Q: What does r2SCAN ΔSCF on r2SCAN+rVV10 geometries give for a surface Cu atom (bonded to 9 Cu, and to Sb of the adsorbate; level with the adsorbate-free surface's top heavy atom; one of 3 alike) beside reacted SbBr3 (split into Sb (on Cu) and 3 × Br (on Cu)) on bare Cu(111) slab (coverage 1.14 per nm²) (remark: its lab check passed, but had no case like this; other products may be lower)?
A: The Cu 2p3/2 core-level binding energy relative to EF (calibrated against one experimental peak) is 932.89 eV, the Cu 2p3/2 core-level shift with respect to the substrate line is 0.09 eV, the Cu 2p3/2 BE shift from the substrate line (initial-state part only) is 0.14 eV and the relaxation contribution to the Cu 2p3/2 chemical shift with respect to the substrate peak is -0.05 eV.